Calculated properties

With r2SCAN on r2SCAN+rVV10 geometries, we obtain for a surface Ni atom (bonded to H and 4 Si, and to Si of the adsorbate; 0.1 Å above the adsorbate-free surface's top heavy atom) beside reacted SiH3Cl (split into SiH3 (on Ni and Si) and Cl (on Si)) on bare NiSi(010), in the setting Pnma, whose b is the shortest axis (coverage 0.89 per nm²) (remark: the thin slab distorts; the surface is metastable, as it has a lower form; other products may be lower) a ground-state Bader charge of Ni of -0.40 e and a final-state Bader charge of Ni, including the core-hole charge of -0.02 e.
With r2SCAN on r2SCAN+rVV10 geometries, we obtain for a surface Ni atom (bonded to 6 Al and 4 Ni, and to C of the adsorbate; 0.1 Å below the adsorbate-free surface's top heavy atom; one of 2 alike) beside reacted InMe3 (split into C2H6In (on Al and Ni) and CH3 (on Al and Ni)) on bare (110) face of NiAl (coverage 1.08 per nm²) (remark: other products may be lower) a ground-state Bader charge of Ni of -1.30 e and a final-state Bader charge of Ni, including the core-hole charge of -0.54 e.